gas-phase proton-transfer reaction BBr3 + HCl → BBr2Cl + HBr / ωB97X-D3(BJ) / Δ‡S at 298 K and 1 bar (singlet PES, referenced to separated reactants) -135.6 J/(mol K) / ΔZPE‡ (singlet, relative to separated reactants) -4.0 kJ mol⁻¹